O interstitial at the Σ27 boundary joining (1 -4 1) and (-11 -4 5) planes of two bcc Mo grains, asymmetric, misorientation 35.4°, site ranked 36 of 87 from the most stable by a learned potential, 0.79 solute atoms per nm² | PBEsol (remark: not checked against measurements) | E_seg relative to the most stable site in bulk Mo (negative if bound) -1.40 eV